We ran r2SCAN+rVV10 on Hf₃Zr₅Au₈In₄ in #38 and found that its volume is 19.9 Å³ per atom. When Mg₃YSc₃ in #176 is calculated with DFT (r2SCAN), the volume is 25.2 Å³ per atom. We ran HSEsol on Ag₂In₂GaSn₃ in #21 (remark: doubtful: it relaxed to a cell whose proportions differ from the given one's by over 8%) and found that its volume is 22.6 Å³ per atom. We ran DFT-LDA on GaBN₂ in #156 and found that its volume is 8.4 Å³ per atom.